Compound  Symmetry  Case  Functional  Remark  Result
zinc-blende mercury(II) telluride  -  (110) surface, 6.9 Å thick film  DFT-PBEsol  -  mean distance to the closest neighbouring atom 2.773 Å; slab thickness d between the centres of the outermost atoms 4.980 Å; smallest interatomic separation 2.764 Å
Fe$_4$Co$_2$NiPd  Pmma  -  PET-OMat-S (machine-learned potential)  doubtful: it relaxed to a cell whose proportions differ from the given one's by over 8%  arithmetic mean of the Voigt and Reuss shear moduli 51.46 GPa; Young's modulus (Voigt–Reuss–Hill average) 140.4 GPa; highest Gamma-point phonon wavenumber of the calculated cell 275.7 cm^-1; formation energy referenced to the Pmma phases of Fe$_2$CoNi and Fe$_2$CoPd 32.03 meV per atom; ν$_{VRH}$ 0.364; polycrystalline P-wave velocity 5.263 km/s
Nb$_4$C$_2$PS  P-6m2  (11-20) surface, 8.3 Å thick film  DFT (r2SCAN)  -  density of electronic states g(E) within roughly 0.2 eV on either side of the Fermi level 0.566 states/eV per atom
InGaAs$_2$  P3m1  neutral gallium antisite on the indium site, 36 atoms/cell  DFT-PBEsol  -  mean outward NN displacement Δr around the defect -0.134 Å; largest displacement of a host atom 0.141 Å
MgZnSe$_2$  -  (11-20) film, thickness of about 8 Å, with substitution of the outermost Se by Te  DFT-PBEsol  -  IP 5.94 eV
In$_4$AlP$_2$As$_3$  C2  (100) surface, 18.7 Å thick film  PBE0@PBE  -  calculated E$_{gap}$ 2.11 eV
GeSi3O8  P-4  neutral Si vacancy (site 2 of 2), 24-atom cell, from the pure elements  MACE-MPA-0 (machine-learned potential)  -  formation energy 16.16 eV
A15 triniobium germanide  -  neutral niobium vacancy defect, Nb-rich environment, 32 atoms per supercell  DFT (r2SCAN)  -  formation energy 1.83 eV